Calculated properties

compound & space group & case & functional & remark & result \\
\hline
chalcopyrite CGSe & - & Nb at the Ga position, sublattice concentration 1/10 & DFT (PBEsol) & - & computed HOMO-LUMO gap 0.000 eV \\
HfS2Cl2 & - & Te at the Cl position in a sheet, sublattice concentration 1/12 & r2SCAN meta-GGA & - & computed HOMO-LUMO gap 1.005 eV \\
CuSe2Br & P21/c & Cl at the Se position (site 1 of 2), sublattice concentration 1/16 & HSE06+D3(BJ) & - & computed HOMO-LUMO gap 0.900 eV; M_tot per cell 1 Bohr magnetons; highest spin moment of any atom 0.316 Bohr magnetons \\
Mo2CrS2Se4 & P3m1 & As at the Se position (site 2 of 4), sublattice concentration 1/16 & HSE06 hybrid DFT & doubtful: the moment doesn't fit the electron count, so bands are partly filled on this k-mesh & computed HOMO-LUMO gap 0.000 eV; M_tot per cell 7.5 Bohr magnetons; highest spin moment of any atom 2.682 Bohr magnetons \\
BaCdOSe & P63mc & In at the Cd position, sublattice concentration 1/8 & vdW-DF2 & - & computed HOMO-LUMO gap 0.000 eV \\
Ga7P3AsSb3 & P1 & - & vdW-DF2 & - & computed HOMO-LUMO gap 0.000 eV \\
SnGeSi14 & R3m & - & r2SCAN+rVV10 & - & computed HOMO-LUMO gap 0.000 eV \\
K2LaO6At & Fm-3m & I at the At position, sublattice concentration 1/4 & HSE12 & - & computed HOMO-LUMO gap 2.817 eV \\
Cs2NaTlF6 & Fm-3m & neutral native Na interstitial, 40-atom simulation cell & r2SCAN+D3(BJ)-ATM & - & computed HOMO-LUMO gap 0.000 eV \\
AgPd2AuO4 & P2/m & neutral O vacancy (4-fold site), 24-atom simulation cell & SCAN0 & - & computed HOMO-LUMO gap 0.789 eV \\
RuAl2 & I4/mmm & Sb at the Ru position, sublattice concentration 1/9 & HSE06 hybrid DFT & doubtful: the moment doesn't fit the electron count, so bands are partly filled on this k-mesh & computed HOMO-LUMO gap 0.000 eV; M_tot per cell 2.5 Bohr magnetons; highest spin moment of any atom 0.510 Bohr magnetons \\
CdSe & Fm-3m & Hf substituting for Cd, 12.5% Hf & DFT-LDA & - & computed HOMO-LUMO gap 0.000 eV \\
PbBi3Fe3TiO12 & P1 & neutral O vacancy (site 11 of 12), 40-atom cell & r2SCAN+rVV10 & not the ground state & computed HOMO-LUMO gap 0.092 eV \\
Ge8S3Se5 & P1 & neutral Ge vacancy (site 6 of 6), 32-atom simulation cell & B1WC & - & computed HOMO-LUMO gap 0.000 eV; M_tot per cell 0.000 Bohr magnetons; highest spin moment of any atom 0.000 Bohr magnetons \\
Ta3Nb4N7 & P3m1 & Bi at the Ta position (site 3 of 3), x_Bi = 11.1% & DFT-LDA & - & computed HOMO-LUMO gap 0.000 eV \\
W3MoS6Te2 & P3m1 & - & HSE06+D3(BJ) & - & computed HOMO-LUMO gap 0.041 eV \\
In4PAsSb2 & P-4m2 & Ge at the Sb position, sublattice concentration 1/8 & HSE06 hybrid DFT & - & computed HOMO-LUMO gap 0.000 eV \\
wurtz-stannite Ag2CdGeS4 & - & W at the Ag position, sublattice concentration 1/8 & TM & - & computed HOMO-LUMO gap 0.000 eV \\
Cu2CdGeSe2Te2 & C2 & Pb at the Ge position, sublattice concentration 1/4 & PBE0 & - & computed HOMO-LUMO gap 0.986 eV \\
LiBa2CuP2 & P-6m2 & Cd at the Li position, sublattice concentration 1/4 & HSE06 hybrid DFT & doubtful: a missing or small moment may come from starting with too little spin, or none & computed HOMO-LUMO gap 0.000 eV; M_tot per cell 0.000 Bohr magnetons; highest spin moment of any atom 0.000 Bohr magnetons \\
Cd3HgZn2Te6 & P3m1 & As at the Te position (site 6 of 6), x_As = 4.17% & r2SCANh & - & computed HOMO-LUMO gap 0.000 eV \\
Cs5CuAs2 & R-3m & Ba at the Cs position (14-fold site), sublattice concentration 1/20 & DD-RSH-CAM & - & computed HOMO-LUMO gap 0.694 eV; M_tot per cell 1 Bohr magnetons; highest spin moment of any atom 0.061 Bohr magnetons \\
CuSnAsS4 & Imma & neutral native Cu interstitial, 28-atom simulation cell & r2SCAN+D3(BJ)-ATM & - & computed HOMO-LUMO gap 0.000 eV \\
ZnTe & F-43m & Ir substituting for Zn, 1 in 16 & SOGGA & - & computed HOMO-LUMO gap 0.021 eV \\
SnSSe & R3m & Sb at the Se position (site 2 of 2), sublattice concentration 1/8 & DFT (PBEsol) & - & computed HOMO-LUMO gap 0.000 eV \\
stannite copper cadmium tin sulphide & - & Sr at the Cd position, sublattice concentration 1/4 & HISS & - & computed HOMO-LUMO gap 1.544 eV \\
MgCN2 (magnesium carbodiimide) & R-3m & Cr at the Mg position, sublattice concentration 1/16 & HSE06+SOC & - & computed HOMO-LUMO gap 2.383 eV; M_tot per cell 3.999 Bohr magnetons; highest spin moment of any atom 3.623 Bohr magnetons; largest absolute orbital contribution to an atom's magnetic moment 0.173 Bohr magnetons \\
HfV2MoO10 & Pmn21 & Ga at the Hf position, sublattice concentration 1/4 & DFT (PBEsol) & - & computed HOMO-LUMO gap 0.000 eV \\
Nb3Al2C & P4132 & Si at the C position, sublattice concentration 1/4 & HSE06 hybrid DFT & - & computed HOMO-LUMO gap 0.000 eV \\
CdZn3O4 & Pmn21 & Ag at the Cd position, sublattice concentration 1/4 & HSEsol & - & computed HOMO-LUMO gap 1.063 eV; M_tot per cell 1 Bohr magnetons; highest spin moment of any atom 0.394 Bohr magnetons \\
Pb2CdSe2Te & Immm & - & DFT-LDA & - & computed HOMO-LUMO gap 0.000 eV \\
SnGe10Si & P3m1 & - & HSE06 hybrid DFT & - & computed HOMO-LUMO gap 0.108 eV \\